Simulation summary

Formula  System  Method  Mixing energy relative to isostructural Hf2Zr2S5Se3 and Hf2Zr2Te5Se3 sheets [meV atom⁻¹]
Hf2Zr2Te4SSe3  2D sheet  PET-OMAD-S (machine-learned potential)  2.812